First-principles data

FeNiAs in Pm | r2SCAN | shear modulus μ: 52 GPa | modulus of elasticity in tension: 139 GPa
Na2Cu2Si4O11·2H2O in P-1, no. 2 | r²SCAN+rVV10 | shear modulus μ: 38 GPa | modulus of elasticity in tension: 97 GPa